Computed values

Compound & Space group & System & Theory & Calculated band gap [eV] \\
\hline
Ag2ZrCl6 & No. 148 & - & GW (G0W0 from r²SCAN) & 4.57 \\
Si2S3Se & Fmm2 & at 12 GPa & LDA & 0.00 \\
SrTa7O9 & No. 123 & - & HSE06 & 0.00 \\
Li3AcSb2 & No. 164 & - & revM06 & 1.84 \\